Computed values

At the HSE06 level, RbLuTe₂ (P6₃/mmc) shows a density of 5.872 g/cm3, a nearest-neighbor distance averaged over all atoms of 3.209 angstrom, a lattice parameter a of 4.446 angstrom, a unit-cell edge length c of 17.04 angstrom and a Rb-site bond length averaged over the 6 nearest neighbours of 3.645 angstrom.

At the GW (G₀W₀@HSE06) level, Rb2CaSe2O8 (R-3m) shows a computed minimum direct band gap of 7.711 eV.